Simulation summary

orthorhombic MoMgSc₂ (Pmmm); r2SCAN meta-GGA; principal EFG component Vzz at the Sc site: 1.14 ×10²¹ V/m²; EFG asymmetry parameter η at the Sc site: 0.37; unsigned quadrupole coupling constant (QCC) of Sc: 6.08 MHz; highest NQR transition frequency for Sc: 1.28 MHz; principal EFG component Vzz at the Mg site: -0.69 ×10²¹ V/m²; EFG asymmetry parameter η at the Mg site: 0.29
Ag4AuZn10 (C2/m); r2SCAN meta-GGA; N(EF) including spin-orbit coupling: 0.29 per eV per atom
ErCoSi2 (Cmcm); r2SCAN meta-GGA; intensity reflection coefficient at 450 nm: 39 %; intensity reflection coefficient at 550 nm: 39 %; intensity reflection coefficient at 633 nm: 45 %; intensity reflection coefficient at 650 nm: 46 %
orthorhombic IrRu₅Ti₆ (Immm); r2SCAN meta-GGA; N(EF) including spin-orbit coupling: 0.24 per eV per atom; E_coh with spin-orbit coupling: 6.26 eV atom⁻¹
orthorhombic SnPdY₂ (Amm2); r2SCAN meta-GGA; ε2^inter(3 eV): 8.5; ε2^inter(5 eV): 8.0
trigonal Cd₂KCs₃F₉ (P3̄m1); r2SCAN meta-GGA; Cs 5p electron count per atom (filled states): 5.9; band center ε_5p − EF of occupied Cs states: -5.14 eV; K 3p electron count per atom (filled states): 6.0; band center ε_3p − EF of occupied K states: -9.75 eV; Cd 4d electron count per atom (filled states): 9.8; band center ε_4d − EF of occupied Cd states: -5.52 eV
orthorhombic PuLiCsTe₃ (Cmcm); r²SCAN+rVV10; average QTAIM atomic volume of Cs: 39.3 Å³; average QTAIM atomic volume of Li: 3.9 Å³; average QTAIM atomic volume of Pu: 22.2 Å³; average QTAIM atomic volume of Te: 50.0 Å³
monoclinic Zr₄PTe₄ (C2/m); r²SCAN+rVV10; mean net atomic charge of Zr from Bader analysis: 1.59 e; mean net atomic charge of P from Bader analysis: -2.16 e; mean net atomic charge of Te from Bader analysis: -1.05 e